Calculated properties

amorphous InGaZnO₄, O atom (bonded to 2 In and 1 Ga; 2.73 Å from the defect) at an O vacancy holding one H (charge -1; as H on metal; the missing O was bonded to 1 In, 2 Ga and 1 Zn; nearest metals Ga at 1.8 Å, Ga at 2.1 Å, In at 2.3 Å, Zn at 2.4 Å and In at 3.7 Å) by HSE06 on r2SCAN geometries (remark: such values missed their lab check; a learned potential made the glass; metals trap two of the electrons, and in HSE06 such forms are almost never as stable as charge +1) -> electric quadrupole coupling constant C_Q of the O-17 nucleus 4.95 MHz